Computed values

UBaNaTe3 (C2/m, monoclinic) by GGA-PBE -> D_calc 5.89 g/cm^3, energy above the lowest-energy combination of other phases 52 meV per atom, cohesive energy (E_coh) 3.82 eV atom⁻¹, density of states at the Fermi level 0.18 per eV per atom